| compound | symmetry | method | result |
|---|---|---|---|
| BaCaAuSi3 | Fmmm | DFT (r2SCAN) | shear modulus 44.1 GPa; Young's modulus 109 GPa; Poisson ratio 0.24; density 5.29 g/cm³; hydrostatic bulk modulus 66.4 GPa; universal anisotropy index 0.99 |
| C2H10MoN2O10S2 | C2/c | hybrid DFT (HSE06) | calculated band gap 4.37 eV |
| Hf2AuZn2 | P4/mbm | DFT (r2SCAN) | absorption of a small sphere in water (400 to 700 nm) 15 μm²/μm³; absorption of a small sphere in water (700 to 1350 nm) 6.0 μm²/μm³ |
| Ti2RhGa | F-43m | DFT (r2SCAN) | permittivity at 633 nm (ε1) 16; permittivity at 633 nm (ε2) 30 |